compound & symmetry & functional & remark & result \\
\hline
GdSi$_2$/Ge(110) stack & - & r²SCAN & - & interface energy -0.259 J/m² \\
Pm-3m PrB6(111) on P4/nmm InBi(001) & - & r2SCAN+rVV10 & - & work of separation 0.543 J/m²; shortest distance across 2.69 Å; contact potential -0.356 eV \\
Pnnm PtO2(100) on P4/nmm SnO(001) & - & r2SCAN+rVV10 with HSE06 band edges & - & valence offset (film less substrate) -0.667 eV; conduction offset (film less substrate) 1.20 eV \\
rhombohedral MoMg$_3$O$_6$ & R3 & r²SCAN & - & work of adhesion to Ag(001) by r2SCAN 0.60 J/m² \\
δ-NbN(100) on a hexagonal MoS$_2$(0001) substrate & - & r2SCAN+rVV10 & - & shortest distance across 2.68 Å; interface dipole -1.41 eV \\
Sc4Pb2O & I4/mmm & r²SCAN & the crystal is unstable & energy given off on taking up solid Al 0.76 eV per Al atom \\
NbC on BP(001) & - & r2SCAN with HSE06 band edges & this method failed a lab check: a barrier's change between two contacts on one III–V crystal; this method failed a lab check: a barrier's change between two nitrides or other such compounds on Si or Ge & electron barrier 1.44 eV; hole barrier 0.507 eV \\
fcc Au(100) on an orthorhombic KCuO$_2$(010) substrate & - & r2SCAN+rVV10 & this method failed a lab check: work of separation & work of separation 0.313 J/m² \\